At the r2SCAN+rVV10 level, the reaction C2H3O2* + H* → CH4 + CO2* at a full inhibitor layer of acetic acid (bound by AcOH + NH2* → C2H3O2* + NH3; 4.3 per nm²) on a-Si3N4 with 4.3 NH2/nm² and 4.3 NH/nm² (1.16 nm² periodic slab model) (remark: one patch of a glass that a learned potential made; the slab has a lower form) shows a q_Bader of the reacting N atom at the transition state of -2.16 e and a q_Bader of the reacting H atom at the transition state of 0.24 e.
At the r2SCAN+rVV10 level, the reaction [C6H17N2Si]* + Mo(cht)(CO)3 → [C6H17N2Si]Mo(cht)(CO)2* + CO (Mo(cht)(CO)3 = tricarbonyl(cycloheptatriene)molybdenum) at a full inhibitor layer of bis(dimethylamino)dimethylsilane (bound by SiMe2(NMe2)2 → SiC6H17N2* + ½ H2; 2.0 per nm²) on pristine Mo(110) (1.54 nm² periodic slab model) (remark: an unconfirmed saddle) shows a q_Bader of the reacting N atom at the transition state of -1.43 e, a q_Bader of the reacting Mo atom at the transition state of 1.41 e and a q_Bader of the reacting C atom at the transition state of 1.02 e.
According to r2SCAN+rVV10, the etch step *AlF + HF(g) → *AlF-F + H (on 1 N) (HF splitting its H-F bond) on AlN(0001), with three F for every four top Al atoms (site with one N having initial d(N–Al) = 1.91, 1.91, 1.91, 1.91 Å, cell area 1.00 nm²) (remark: the polar slab has an unscreened field; the saddle covers only a later part of the step; charges from the smooth valence density) has a QTAIM charge of the reacting N atom in the transition state of -2.31 e, a QTAIM charge of the reacting Al atom in the transition state of 2.45 e, a QTAIM charge of the reacting F atom in the transition state of -0.80 e and a QTAIM charge of the reacting H atom in the transition state of 0.65 e.
According to r2SCAN+rVV10, the reaction TiCl4 → TiCl3* + Cl* at a full inhibitor layer of bis(dimethylamino)dimethylsilane (bound by SiMe2(NMe2)2 → SiC4H12N* + C2H6N*; 1.1 per nm²), less one molecule per cell, on clean TiN(100) surface (1.78 nm² periodic slab model) (remark: its electronic state is in doubt) has a q_Bader of the reacting N atom at the transition state of -1.89 e and a q_Bader of the reacting Cl atom at the transition state of -0.74 e.
At the r2SCAN+rVV10 level, the reaction SiH2(g) + NH2* → NH(SiH3)* (insertion in a surface bond) at a surface Ga atom on otherwise H-covered GaN(0001) (H on three top atoms in four, a neighbouring Ga bears H, 1.05 nm² cell) (remark: the surface rearranged as it relaxed) shows a Bader charge of reacting N (TS) of -1.54 e, a Bader charge of reacting H (TS) of -0.06 e and a Bader charge of reacting Si (TS) of 2.04 e.
According to r2SCAN+rVV10, the reaction Al(CH3)3(g) + NH2* → NH(Al(CH3)2)* + CH4(g) (exchange with a surface group; the two bonds swap partners) at a surface In atom on otherwise hydrogen-covered InN(0001) surface (0.75 ML H coverage, H on an adjacent In, 1.30 nm² surface cell) (remark: other bonds change too; the surface rearranged as it relaxed) has a Bader charge of reacting N (TS) of -1.58 e, a Bader charge of reacting H (TS) of 0.33 e, a Bader charge of reacting Al (TS) of 2.42 e and a Bader charge of reacting C (TS) of -0.58 e.
According to r2SCAN+rVV10, the reaction Ga(CH3)3(g) → Ga(CH3)2* + CH3* (dissociative adsorption; Ga(CH3)2 goes to the N atom and CH3 to the Ga atom) at two bonded surface atoms (bare Ga and bare N) on clean GaN(10-10), with one In atom in the nearest like top site that isn't bonded to the site (1.32 nm² cell) has a Bader charge of reacting N (TS) of -1.65 e and a Bader charge of reacting C (TS) of -0.45 e.
At the r2SCAN+rVV10 level, the reaction N-H* + PH3 → N-PH2* + H2 on amorphous Si2N2O surface model with NH2, OH and NH groups at respective areal densities of 1.7, 3.4 and 3.4 nm⁻² (1.18 nm² periodic slab model) (remark: one patch of a glass that a learned potential made; the slab has a lower form) shows a q_Bader of the reacting N atom at the transition state of -1.58 e and a q_Bader of the reacting P atom at the transition state of 1.56 e.
According to r2SCAN+rVV10, the reaction NH3 → NH2* + H* (dissociative adsorption) on pristine Ir(111) surface (1.02 nm² simulation cell) has a Bader charge of reacting N (TS) of -1.01 e and a Bader charge of reacting H (TS) of 0.13 e.
At the r2SCAN+rVV10 level, the reaction [C6H5N]H* + Ru(EtCp)2 → [C6H5N]Ru(EtCp)* + EtCpH (Ru(EtCp)2 = bis(ethylcyclopentadienyl)ruthenium) at a full inhibitor layer of aniline (bound by aniline → C6H6N* + ½ H2; 3.4 per nm²) on bare WC(0001), ending in W (0.88 nm² periodic slab model) shows a q_Bader of the reacting N atom at the transition state of -1.14 e, a q_Bader of the reacting H atom at the transition state of 0.32 e, a q_Bader of the reacting Ru atom at the transition state of 0.78 e and a q_Bader of the reacting C atom at the transition state of -0.16 e.
At the r2SCAN+rVV10 level, the reaction [C6H5N]H* + Hf(OiPr)4 → [C6H5N]Hf(OiPr)3* + iPrOH (Hf(OiPr)4 = tetraisopropoxohafnium) at a full inhibitor layer of aniline (bound by aniline → C6H6N* + ½ H2; 2.0 per nm²) on bare W(110) (1.48 nm² cell) shows a q_Bader of the reacting N atom at the transition state of -1.46 e, a q_Bader of the reacting H atom at the transition state of 0.55 e, a q_Bader of the reacting Hf atom at the transition state of 2.57 e and a q_Bader of the reacting O atom at the transition state of -1.22 e.
At the r2SCAN+rVV10 level, the reaction [C7H17NO2Si]H* + MoO2Cl2 → [C7H17NO2Si]MoO2Cl* + HCl at a full inhibitor layer of (3-aminopropyl)triethoxysilane (bound by APTES + H* → SiC7H18NO2* + C2H6O; 1.4 per nm²) on amorphous SiO2 with 4.1×10¹⁴ OH/cm² (1.45 nm² periodic slab model) (remark: one patch of a glass that a learned potential made; the slab has a lower form) shows a q_Bader of the reacting N atom at the transition state of -1.18 e, a q_Bader of the reacting H atom at the transition state of 0.45 e, a q_Bader of the reacting Mo atom at the transition state of 2.53 e and a q_Bader of the reacting Cl atom at the transition state of -0.64 e.
At the r2SCAN+rVV10 level, the reaction [C6H6N]* + Ru(tmm)(CO)3 → [C6H6N]Ru(tmm)(CO)2* + CO (Ru(tmm)(CO)3 = tricarbonyl(trimethylenemethane)ruthenium) at a full inhibitor layer of aniline (bound by aniline + OH* → C6H6N* + H2O; 2.3 per nm²) on hydroxylated monoclinic ZrO2(-111) with 4.5 bridging OH nm⁻² (1.33 nm² periodic slab model) (remark: an unconfirmed saddle) shows a q_Bader of the reacting N atom at the transition state of -1.25 e, a q_Bader of the reacting Ru atom at the transition state of 0.85 e and a q_Bader of the reacting C atom at the transition state of 1.13 e.
At the r2SCAN+rVV10 level, the etch step *Hf + *NH2 + HCl(g) + H2O(g) → *Hf-Cl + H2O(g) + NH3(g) (HCl turning NH2 into NH3, with H2O as the proton's relay) on aminated monoclinic HfO2(001) with bridging NH2 and OH densities of 3.8 and 3.8 nm⁻² (in-plane supercell area: 1.06 nm2) (remark: the surface is metastable, as it has a lower form) shows a q_Bader(N, reacting atom) at the TS of -1.37 e, a q_Bader(Cl, reacting atom) at the TS of -0.57 e and a q_Bader(O, reacting atom) at the TS of -1.15 e.
At the r2SCAN+rVV10 level, the reaction [C6H5N]H* + CoCp2 → [C6H5N]Co(C5H5)* + CpH (CoCp2 = bis(cyclopentadienyl)cobalt) at a full inhibitor layer of aniline (bound by aniline → C6H6N* + ½ H2; 2.0 per nm²) on pristine Co(0001) (1.47 nm² periodic slab model) (remark: a spectator ligand has slipped on or left its metal) shows a q_Bader of the reacting N atom at the transition state of -1.20 e, a q_Bader of the reacting H atom at the transition state of 0.01 e, a q_Bader of the reacting Co atom at the transition state of 0.76 e and a q_Bader of the reacting C atom at the transition state of 0.05 e.
At the r2SCAN+rVV10 level, the reaction aniline → NHPh* + H* (by N-H scission) on bare Cu(111) (0.88 nm² cell) shows a q_Bader of the reacting N atom at the transition state of -1.12 e and a q_Bader of the reacting H atom at the transition state of -0.03 e.